Calculated properties

Q: What does PBEsol on rescaled r2SCAN geometries give for a freestanding 1.49-nm-thick (0001)-oriented thin film of Ru [P6$_{3}$/mmc] (7-atomic-layer-thick film)?
A: The electronic density of states at the Fermi energy, N(E$_{F}$) is 1.05 states/(eV atom).

Q: What does RPBE on rescaled r2SCAN geometries give for an isolated [110] wire in vacuum, 0.47 nm in diameter, of NiAl [Pm$\bar{3}$m] (6-atom Al$_{3}$Ni$_{3}$ repeat unit) (remark: functionals differ widely on its moments; its moments gain little, and may vanish with more k-points)?
A: The electronic density of states at the Fermi energy, N(E$_{F}$) is 0.778 states/(eV atom).

Q: What does DFT (PBEsol) give for atomic site-swapping disorder in IrSi [Pnma] (degree of long-range order η = 0.50, 1 for perfect order, 0 for a random alloy) (remark: the lattice partly rebuilt itself on relaxing; a cell changed shape, which a film might not allow; not fully relaxed)?
A: The electronic density of states at the Fermi energy, N(E$_{F}$) is 0.36 states/(eV atom) and the E − E$_{perfect}$ per atom is 0.322 eV/atom.

Task: estimate the RPBE on rescaled r2SCAN geometries result for an isolated [001] wire in vacuum, 0.47 nm in diameter, of NiSi [Pnma] (8-atom Ni$_{4}$Si$_{4}$ repeat unit).
Answer: electronic density of states at the Fermi energy, N(E$_{F}$) 0.556 states/(eV atom)

Task: estimate the DFT (PBEsol) result for N atoms dispersed at random in the lattice interstices of IrAl [Pm$\bar{3}$m] (6.1 defects per 100 lattice sites, starting position selected by DFT screening) (remark: the interstitials may not be on their most stable site; many interstitials left their starting site; a cell changed shape, which a film might not allow; not fully relaxed).
Answer: electronic density of states at the Fermi energy, N(E$_{F}$) 0.22 states/(eV atom)

Q: What does RPBE on rescaled r2SCAN geometries give for an isolated [111] wire in vacuum, 0.42 nm in diameter, of PtAl [P2$_{1}$3] (8-atom Al$_{4}$Pt$_{4}$ repeat unit) (remark: partly reconstructed from the ideal cut)?
A: The Fermi-level density of states D(E$_{F}$) after broadening (E$_{F}$ lying in the energy gap) is 0.0012 states/(eV atom).

Q: What does PBEsol on rescaled r2SCAN geometries give for an isolated [001] wire in vacuum, 0.44 nm in diameter, of PtSi [Pnma] (6-atom Pt$_{3}$Si$_{3}$ repeat unit) (remark: partly reconstructed from the ideal cut)?
A: The Fermi-level density of states D(E$_{F}$) after broadening (E$_{F}$ lying in the energy gap) is 0.0008 states/(eV atom).

Q: What does RPBE on rescaled r2SCAN geometries give for a freestanding 1.79-nm-thick (100)-oriented thin film of NiSi$_{2}$ [Fm$\bar{3}$m] (13-layer slab, Si-terminated on both sides)?
A: The electronic density of states at the Fermi energy, N(E$_{F}$) is 0.412 states/(eV atom).

Task: estimate the r2SCAN on PBEsol geometries result for atomic site-swapping disorder in WSi$_{2}$ [I4/mmm] (degree of long-range order η = 0.50, 1 for perfect order, 0 for a random alloy) (remark: the lattice partly rebuilt itself on relaxing; a cell changed shape, which a film might not allow).
Answer: electronic density of states at the Fermi energy, N(E$_{F}$) 0.32 states/(eV atom) and E − E$_{perfect}$ per atom 0.458 eV/atom

Task: estimate the DFT (PBEsol) result for randomly placed P atoms on Ti sites in Ti [P63/mmc] (12.0 per 100 lattice sites) (remark: the lattice partly rebuilt itself on relaxing; a cell changed shape, which a film might not allow).
Answer: electronic density of states at the Fermi energy, N(E$_{F}$) 1.2 states/(eV atom)

Q: What does LDA on PBEsol geometries give for randomly placed interstitial O atoms in Cu [Fm-3m] (12.0 per 100 lattice sites)?
A: The electronic density of states at the Fermi energy, N(E$_{F}$) is 0.29 states/(eV atom).

Task: estimate the DFT (PBEsol) result for C randomly substituted for N in TaN [P$\bar{6}$m2] (24% of N sites, equivalent to 11.8 per 100 total lattice sites).
Answer: electronic density of states at the Fermi energy, N(E$_{F}$) 0.43 states/(eV atom)

Q: What does RPBE on rescaled r2SCAN geometries give for a freestanding 0.4-nm-thick (110)-oriented thin film of Rh [Fm$\bar{3}$m] (3-atomic-layer-thick film) (remark: functionals differ widely on its moments)?
A: The electronic density of states at the Fermi energy, N(E$_{F}$) is 2.14 states/(eV atom).

Task: estimate the LDA on PBEsol geometries result for P randomly substituted for Si in TiSi$_{2}$ [Fddd] (4% of Si sites, equivalent to 2.9 per 100 total lattice sites).
Answer: electronic density of states at the Fermi energy, N(E$_{F}$) 0.36 states/(eV atom)

Task: estimate the DFT (PBEsol) result for randomly distributed Y vacancies in YSi [Cmcm] (12% of Y sites, equivalent to 6.2 per 100 total lattice sites).
Answer: electronic density of states at the Fermi energy, N(E$_{F}$) 0.55 states/(eV atom)

Task: estimate the DFT (r2SCAN) result for a freestanding 1.83-nm-thick (100)-oriented thin film of ZrN [Fm$\bar{3}$m] (8-atomic-layer-thick film).
Answer: electronic density of states at the Fermi energy, N(E$_{F}$) 0.306 states/(eV atom)